Calculated properties

hexagonal NbWS2Se2 (P-6m2, no. 187), neutral V_Nb, supercell size: 24 atoms, reference: pure elements
functional: PBE+D3(BJ)
formation enthalpy: 3.92 eV

Ag3Li3Ga2 (P-6m2), neutral Ga vacancy (site 2 of 2), 24-atom cell, from the pure elements
functional: optB86b-vdW
remark: doubtful: it includes the strain energy of another functional's geometry
formation enthalpy: 0.86 eV

CeMn2Ge2 (I4/mmm), neutral Ce vacancy, 25-atom cell, from the pure elements
functional: PBEsol
formation enthalpy: 4.00 eV

G-phase Ti6Ni16Ge7, neutral Ni_i, supercell size: 29 atoms, reference: pure elements
functional: PBEsol
formation enthalpy: -0.29 eV

beta-Ge3N4 (P6_3/m, no. 176), neutral Ge_i, supercell size: 28 atoms, chemical potential limit: Ge-rich
functional: PBEsol
formation enthalpy: 4.33 eV

trigonal ordered Sn1.5Ge0.5C (P3m1, no. 156), neutral Cu_i, supercell size: 24 atoms, reference: pure elements
functional: SCAN
remark: doubtful: it includes the strain energy of another functional's geometry
formation enthalpy: 1.20 eV

beta-SiC, neutral H_i, supercell size: 54 atoms, chemical potential limit: C-rich
functional: AM05
remark: doubtful: it includes the strain energy of another functional's geometry
formation enthalpy: 2.35 eV

In4AsSb3 (P-4m2), neutral Sb vacancy (site 1 of 2), 32-atom cell, from the pure elements
functional: SevenNet-l3i5 (machine-learned potential)
formation enthalpy: 1.54 eV

L21 VCo2Al, neutral v_V, supercell size: 32 atoms, reference: pure elements
functional: PET-OMat-S (machine-learned potential)
formation enthalpy: 2.28 eV

orthorhombic NbWMoSi6 (Fmm2, no. 42), neutral V_Si (next to 3 Mo, 1 Nb, 5 Si and 1 W), supercell size: 27 atoms, reference: pure elements
functional: PBEsol
formation enthalpy: 3.26 eV

R8 Si (R-3), neutral Si vacancy (site 2 of 2), 32-atom cell, from the pure elements
functional: PBEsol
formation enthalpy: 2.42 eV

triclinic Ga5AlP6 (P1, no. 1), neutral P_Ga (site 5 of 5), supercell size: 24 atoms, reference: pure elements
functional: RPBE
remark: doubtful: it includes the strain energy of another functional's geometry
formation enthalpy: 2.65 eV

TiN, neutral V_N, supercell size: 32 atoms, chemical potential limit: N-rich
functional: PET-OMat-S (machine-learned potential)
formation enthalpy: 2.71 eV

hexagonal ordered W0.5Mo0.5Se2 (P-6m2, no. 187), neutral V_Se (next to 3 Mo), in-plane strain: -1.2% biaxial, plane: (0001), cell size: 24 atoms, μi = μi(pure element)
functional: PBE+D3(BJ)
formation enthalpy: 3.02 eV

tetragonal ordered W0.5Mo0.5O3 (P4mm, no. 99), neutral V_O (next to 1 Mo), in-plane strain: -1.6% biaxial, plane: (001), cell size: 32 atoms, μi = μi(pure element)
functional: PBE
remark: doubtful: it includes the strain energy of another functional's geometry
formation enthalpy: 2.57 eV

O3-NaCoO2 (R-3m), neutral H interstitial, 28-atom cell, from the pure elements
functional: PBEsol
formation enthalpy: 1.49 eV

orthorhombic Ta3Mn3Sb2 (Pmm2, no. 25), neutral V_Mn (14-fold site), supercell size: 32 atoms, reference: pure elements
functional: PBE
formation enthalpy: 0.71 eV

marcasite FeS2, neutral H_i, supercell size: 24 atoms, chemical potential limit: S-rich
functional: LDA
remark: doubtful: it includes the strain energy of another functional's geometry
formation enthalpy: 1.31 eV

MgZn2Te3 (Pmm2), neutral Zn interstitial, 24-atom cell, from the pure elements
functional: MACE-MPA-0 (machine-learned potential)
formation enthalpy: 1.63 eV

monoclinic Mg3Al2N4 (C2/c, no. 15), neutral Al_i, supercell size: 36 atoms, reference: pure elements
functional: vdW-DF-C09
remark: doubtful: it includes the strain energy of another functional's geometry
formation enthalpy: 5.88 eV

LaPdGa6 (P4/mmm), neutral Pd vacancy, 32-atom cell, from the pure elements
functional: PBE
formation enthalpy: 2.11 eV

rhombohedral WSiC2 (R3m, no. 160), neutral V_Si, supercell size: 28 atoms, reference: pure elements
functional: PBE
remark: doubtful: it includes the strain energy of another functional's geometry
formation enthalpy: 3.59 eV

trigonal MoReSn2S8 (P3m1, no. 156), neutral S_Sn (site 2 of 2), supercell size: 36 atoms, reference: pure elements
functional: PET-OMAD-S (machine-learned potential)
remark: doubtful: it includes the strain energy of another functional's geometry
formation enthalpy: 1.75 eV

Ge7Si3 (R3m), neutral Ge vacancy (site 7 of 7), 30-atom cell, Si-rich
functional: PET-MAD-S 1.6 (machine-learned potential)
formation enthalpy: 2.69 eV

LaPd2Sb2 (P4/nmm), neutral Sb vacancy (4-fold site), 30-atom cell, from the pure elements
functional: r2SCAN
formation enthalpy: 1.10 eV

rocksalt ZrN, neutral C_i, supercell size: 32 atoms, chemical potential limit: N-rich
functional: r2SCAN+SOC
remark: doubtful: it includes the strain energy of another functional's geometry
formation enthalpy: 4.03 eV

InAl3AsPSb2 (Pmm2), neutral In-on-P antisite, 32-atom cell, from the pure elements
functional: PET-MAD-S 1.6 (machine-learned potential)
formation enthalpy: 2.61 eV

HfWTi2O8 (Cmm2), neutral Ti vacancy (site 2 of 2), 24-atom cell, from the pure elements
functional: r2SCAN
remark: doubtful: it includes the strain energy of another functional's geometry
formation enthalpy: 4.29 eV

trigonal Si3CGe2 (P3m1, no. 156), neutral V_C (4-fold site), supercell size: 36 atoms, reference: pure elements
functional: PET-OMat-S (machine-learned potential)
formation enthalpy: -1.97 eV

Pt2CuAl (P4/mmm), neutral Pt vacancy, 32-atom cell, from the pure elements
functional: PET-OMAD-S (machine-learned potential)
formation enthalpy: 2.04 eV

Nb2VTiN4 (P-3m1), neutral Nb-on-V antisite, 32-atom cell, from the pure elements
functional: PBEsol
formation enthalpy: 0.13 eV

MgZnO2 (P3m1), neutral Mg-on-Zn antisite, 36-atom cell, from the pure elements
functional: PBE
remark: doubtful: it includes the strain energy of another functional's geometry
formation enthalpy: -2.22 eV